Simulation summary

We ran a mean-field microkinetic model on rev-vdW-DF2 (worse than guessing on published processes) on Ir thermal ALD on Ir(111) with Ir(C2H4)2(acac) as precursor and N2O as co-reactant (doses: 10 Pa for 2 s then 100 Pa for 10 s, with 5 s purges, acac: acetylacetonate) (remark: this model missed its lab check; depends on steps whose barriers are unknown; the model has no sink for the precursor's carbon, so any that stays limits growth; self-limited growth, with solid C favoured) and found that its net number of Ir atoms deposited per unit area per cycle at 200 °C is 1.6 atoms/nm².
When thermal ALD of IrSi on Si-terminated IrSi(011) (axes b < a < c) from Ir(CH2CHCH2)(CO)3, then Si2H6 (doses: 10 Pa for 2 s then 100 Pa for 10 s, with 5 s purges) is calculated with a mean-field microkinetic model on rev-vdW-DF2 (worse than guessing on published processes) (remark: this model missed its lab check; growth from the precursor alone may be false; the model has no sink for the precursor's carbon, so any that stays limits growth; no growth of IrSi, with solid SiC favoured; that may be false, as this functional puts deposition too far uphill), the net number of Ir atoms deposited per unit area per cycle at 100 °C is 0.00 atoms/nm², the net number of Si atoms deposited per unit area per cycle at 100 °C is 0.00 atoms/nm², the net number of Ir atoms deposited per unit area per cycle at 200 °C is 0.092 atoms/nm² and the net number of Si atoms deposited per unit area per cycle at 200 °C is 0.15 atoms/nm².